hexagonal strontium aluminate (P6322, #182), in the unit cell of BaAl2O4
functional: DFT-r2SCAN
remark: without LO-TO splitting
top optical phonon: 967 cm⁻¹

Sn4SiGe3 (Pmm2, #25), [001], [100] shear strain component = +4.5%
functional: DFT-r2SCAN
mean distance to the nearest neighbour: 2.597 Å
shortest distance from Sn to its first shell of neighbours: 2.645 Å
longest distance from Sn to its first shell of neighbours: 2.802 Å

SrCaBr2 (R-3m, #166), +1.5% strain applied along the [1-100] axis
functional: DFT-PBEsol
lowest optical phonon at the zone centre (negative if imaginary): 32.79 cm⁻¹

rubidium hydrosulfide (RbHS) (Cmcm, #63), -2% biaxial strain parallel to (001)
functional: BEEF-vdW
volume: 27.2 Å³ per atom

MgNi2Ga (P63/mmc, #194)
functional: DFT-PBEsol
bulk modulus: 104 GPa

TlInCd2F4Cl2 (I4mm, #107), pressurized to 4 GPa
functional: DFT-PBEsol
lowest optical phonon at the zone centre (negative if imaginary): 19.74 cm⁻¹
mean electronic relative permittivity: 3.995
long-wavelength refractive index (mean over directions): 1.999

Ta3Si (Pm-3m, #221)
functional: DFT (LDA)
calculated band gap: 0.00 eV
observed: Ta3Si (A15, Pm-3n): band gap 0 eV (a metal, no gap)

ZrCuGa2 (P4/nmm, #129)
functional: DFT-PBEsol
elastic constant C33: 166.5 GPa
elastic constant C44: 61.90 GPa
Poisson's ratio (Hill average): 0.255
longitudinal speed of sound in a polycrystal: 5.155 km/s
transverse speed of sound in a polycrystal: 2.954 km/s
elastic Debye temperature: 386.5 K